Calculated properties

Within HSE, Ba₃PbZr₂O₉ [P3̄m1] is found to have a calculated band gap of 4.4 eV.
CuV₄O₁₁ [Cm] was studied in HSE, where its calculated band gap equals 2.5 eV.
Within HSE, Rb₂KCoF₆ [C2/m] is found to have a calculated band gap of 4.2 eV.
Within GW (G₀W₀@r2SCAN), Ba(N₃)Cl [P2₁/m] is found to have a calculated band gap of 7.1 eV.
Within HSE, Fe₄NiGe₂ [R3̄m] is found to have a calculated band gap of 0.0 eV.
Within HSE, MgMn₂Ge₄O₁₂ [C2] is found to have a calculated band gap of 2.7 eV.
Within HSE, Na₂Cd₃Br₈ [C2/m] is found to have a calculated band gap of 4.0 eV.
Ba₂PdPt₃As₄ [P4̄m2] was studied in HSE, where its calculated band gap equals 0.0 eV.